Calculated properties

Calculations on a self-supporting film (orientation (111), thickness 1.85 nm) of TiAl (P4/mmm) (8 atomic layers thick, transport along [11̄0] at 300 K, indices refer to the four-atom unit cell) with RPBE on rescaled r2SCAN geometries (remark: not checked against measurements; a lower magnetic state may have been missed; functionals differ widely on its moments) yield a Sharvin conductance per unit width with EF shifted by -0.2 eV of 14.3 G₀/nm, a Sharvin conductance per unit width with EF shifted by -0.1 eV of 14.1 G₀/nm, a Sharvin conductance per unit width with EF shifted by +0.1 eV of 11.5 G₀/nm and a Sharvin conductance per unit width with EF shifted by +0.2 eV of 11.9 G₀/nm.
Calculations on a self-supporting film (orientation (0001), thickness 1.04 nm) of Pt₂Al₃ (P3̄m1) (10 atomic planes, Al termination top and bottom, bulk-truncated d12(Al–Pt) = 0.97 Å, 300 K, I ∥ [112̄0]) with RPBE on rescaled r2SCAN geometries (remark: not checked against measurements) yield a Sharvin conductance per unit width with EF shifted by -0.2 eV of 7.37 G₀/nm, a Sharvin conductance per unit width with EF shifted by -0.1 eV of 6.62 G₀/nm, a Sharvin conductance per unit width with EF shifted by +0.1 eV of 5.52 G₀/nm and a Sharvin conductance per unit width with EF shifted by +0.2 eV of 5.27 G₀/nm.
Calculations on a free-standing 0.43 nm thick (111) film of OsAl (Pm-3m) (5 atomic layers, both faces Al-terminated, 300 K, current along [1-21]) with PBEsol + non-self-consistent spin-orbit coupling on rescaled r2SCAN geometries (remark: not checked against measurements; functionals differ widely on its moments) yield a Sharvin conductance per unit width with EF shifted by -0.2 eV of 5.88 G₀/nm, a Sharvin conductance per unit width with EF shifted by -0.1 eV of 5.71 G₀/nm, a Sharvin conductance per unit width with EF shifted by +0.1 eV of 5.23 G₀/nm and a Sharvin conductance per unit width with EF shifted by +0.2 eV of 4.42 G₀/nm.
Calculations on a free-standing 1.79 nm thick (001) film of PtSi (Pnma) (24 atomic layers, both faces Si-terminated and cut 0.66 Å above the next Pt layer, 300 K, current along [010]) with PBEsol + non-self-consistent spin-orbit coupling on rescaled r2SCAN geometries (remark: not checked against measurements) yield a conductance per unit width in the ballistic limit of 10.1 G₀/nm, a ballistic Landauer conductance per cross-sectional area G/A of 0.439 ×10¹⁵ S/m², a ballistic G/A as a fraction of the bulk value of 1.08 and a relative conductivity σ/σ_bulk (constant-τ approximation, same τ for both) of 0.918.
With RPBE on rescaled r2SCAN geometries, we obtain for a self-supporting film (orientation (111), thickness 3.95 nm) of Rh (Fm3̄m) (18 atomic layers thick, [101̄] transport direction, T = 300 K) (remark: not checked against measurements; functionals differ widely on its moments) a Sharvin conductance per unit width with EF shifted by -0.2 eV of 96.8 G₀/nm, a Sharvin conductance per unit width with EF shifted by -0.1 eV of 94.8 G₀/nm, a Sharvin conductance per unit width with EF shifted by +0.1 eV of 93.7 G₀/nm and a Sharvin conductance per unit width with EF shifted by +0.2 eV of 93.5 G₀/nm.
With PBEsol on rescaled r2SCAN geometries, we obtain for a free-standing 1.66 nm thick (101) film of IrSi (Pnma) (24 atomic layers, both faces Ir-terminated and cut 0.21 Å above the next Si layer, 300 K, current along [010]) (remark: not checked against measurements; functionals differ widely on its moments) a Sharvin conductance per unit width with EF shifted by -0.2 eV of 11.6 G₀/nm, a Sharvin conductance per unit width with EF shifted by -0.1 eV of 13.8 G₀/nm, a Sharvin conductance per unit width with EF shifted by +0.1 eV of 13.4 G₀/nm and a Sharvin conductance per unit width with EF shifted by +0.2 eV of 13.4 G₀/nm.
Calculations on a self-supporting film (orientation (001), thickness 0.57 nm) of TaP (I4₁md) (thickness: 4 atomic layers, termination: asymmetric (Ta on top), top-side adsorbate: ordered Cl at 9 atoms/nm², temperature: 300 K, transport axis: in-plane <100> with the higher conductance) with RPBE on rescaled r2SCAN geometries (remark: not checked against measurements) yield a conductance per unit width in the ballistic limit of 5.59 G₀/nm, a ballistic Landauer conductance per cross-sectional area G/A of 0.755 ×10¹⁵ S/m², a ballistic G/A as a fraction of the bulk value of 15.0 and a relative conductivity σ/σ_bulk (constant-τ approximation, same τ for both) of 10.9.
With DFT-PBEsol, we obtain for a self-supporting film (orientation (100), thickness 0.69 nm) of Ni (Fm3̄m) (4 atomic layers thick, [001] transport direction, T = 300 K) (remark: not checked against measurements) a conductance per unit width in the ballistic limit of 14.7 G₀/nm, a ballistic Landauer conductance per cross-sectional area G/A of 1.64 ×10¹⁵ S/m², a ballistic G/A as a fraction of the bulk value of 0.847, a relative conductivity σ/σ_bulk (constant-τ approximation, same τ for both) of 0.820 and a G↑/(G↑ + G↓) in the ballistic limit (↑ = majority spin) of 30 %.